First-principles data

| compound | symmetry | system | functional | vacuum work function [eV] |
|---|---|---|---|---|
| GeTe | - | Sb dopant on a Ge site in a sheet, 5.56% Sb | r²SCAN | 3.6 |
| CoNiCu | I4mm | (110) surface, 8.8 Å film | GGA-PBE | 4.7 |